{"formula": "Al4InN6Sc", "sg": "P3m1", "xc": "LDA", "remark": "doubtful: it includes the strain energy of another functional's geometry", "E_form [eV atom⁻¹]": -1.46}
{"formula": "In3Pb5", "sg": "P3m1", "xc": "PET-OMat-S (machine-learned potential)", "E_form [eV atom⁻¹]": 0.01}
{"formula": "CO4Si", "sg": "P2_1", "xc": "rSCAN", "E_form [eV atom⁻¹]": -1.97}
{"formula": "Al2GaIn5P6Sb2", "sg": "Pm", "xc": "PBEsol", "E_form [eV atom⁻¹]": -0.19}
{"formula": "AlBi2Ga", "sg": "Cm", "xc": "PBE", "E_form [eV atom⁻¹]": 0.05}
{"formula": "Pt2S5SeZr", "sg": "P3m1", "xc": "PBE+D3(BJ)", "E_form [eV atom⁻¹]": -0.85}
{"formula": "B3Ga3Sc", "sg": "R3m", "xc": "TPSS", "remark": "doubtful: it includes the strain energy of another functional's geometry", "E_form [eV atom⁻¹]": 0.26}
{"formula": "Ge7Si", "sg": "Amm2", "xc": "PBEsol", "E_form [eV atom⁻¹]": 0.01}
{"formula": "Al3La2O9Y", "sg": "P4/mmm", "xc": "PBEsol", "remark": "doubtful: it includes the strain energy of another functional's geometry", "E_form [eV atom⁻¹]": -3.41}
{"formula": "Ag2As2CdHgS6", "sg": "P1", "xc": "rVV10", "remark": "doubtful: it includes the strain energy of another functional's geometry", "E_form [eV atom⁻¹]": -0.29}
{"formula": "CdZnSn2O6", "sg": "R3", "xc": "PBE", "E_form [eV atom⁻¹]": -1.46}
{"formula": "KLaSi4", "sg": "Pmmm", "xc": "PBEsol", "E_form [eV atom⁻¹]": -0.24}